Simulation summary

Fe2Pd6CuAg (Cm) by EAM (force field) (remark: doubtful: the cell and its end members may not have kept one structure) => energy of mixing from FePd3Cu and FePd3Ag in the C2/m structure 1.519 meV/atom